| Crystal | Space group | System | Functional | Remark | Result |
|---|---|---|---|---|---|
| BaGaSnSb3 | P21/m | - | HSE | - | electronic DOS in a window of about ±0.4 eV centered on the Fermi energy 0.135 states/eV per atom |
| Co5NiCu2 | Pmm2 | - | HSE | - | electronic DOS in a window of about ±0.4 eV centered on the Fermi energy 0.319 states/eV per atom; spin polarization ratio near the Fermi energy -30.67 %; maximum local spin moment 2.044 μ_B |
| TiMoB$_4$ | P6/mmm | - | HSE | - | electronic DOS in a window of about ±0.4 eV centered on the Fermi energy 0.282 states/eV per atom |
| PdCu5 | Cmmm | - | HISS | - | electronic DOS in a window of about ±0.4 eV centered on the Fermi energy 0.210 states/eV per atom |
| Mn$_3$Fe$_5$ | R-3m | - | BLYP | not the ground state; doubtful | electronic DOS in a window of about ±0.4 eV centered on the Fermi energy 1.621 states/eV per atom |
| K$_4$NiO$_4$ | C2/m | - | GGA-PBEsol | - | electronic DOS in a window of about ±0.4 eV centered on the Fermi energy 0.650 states/eV per atom; spin polarization ratio near the Fermi energy -84.59 %; maximum local spin moment 0.830 μ_B |
| ZnWF$_6$ | R-3 | neutral W vacancy defect (Vac$_\text{W}$), supercell of 32 atoms | HSE | - | electronic DOS in a window of about ±0.4 eV centered on the Fermi energy 0.267 states/eV per atom |
| PtPd$_3$Bi$_8$ | R-3 | - | r²SCAN | - | electronic DOS in a window of about ±0.4 eV centered on the Fermi energy 0.431 states/eV per atom |
| MoSi2-type Ti$_2$Pd | I4/mmm | Ti-site Rh (Rh$_\text{Ti}$), substitution level 1/18 | GGA-PBEsol | - | electronic DOS in a window of about ±0.4 eV centered on the Fermi energy 0.872 states/eV per atom |
| Y$_2$Ir$_5$P$_2$ | P4/mmm | - | HLE17 | - | electronic DOS in a window of about ±0.4 eV centered on the Fermi energy 0.419 states/eV per atom |
| Cu$_2$HgSnS$_2$Te$_2$ | Fmm2 | Hg-site Na (Na$_\text{Hg}$), substitution level 1/4 | r²SCAN | - | electronic DOS in a window of about ±0.4 eV centered on the Fermi energy 0.318 states/eV per atom |
| Ta$_8$Pt | Fmmm | Ta-site Ti (Ti$_\text{Ta}$) (next to 8 Ta), substitution level 1/32 | HSE | - | electronic DOS in a window of about ±0.4 eV centered on the Fermi energy 0.704 states/eV per atom |